Fe3Al2Si4 (Cmcm), neutral Al vacancy by DFT-r2SCAN → M_tot(with vacancy) − M_tot(pristine) 0.00 μB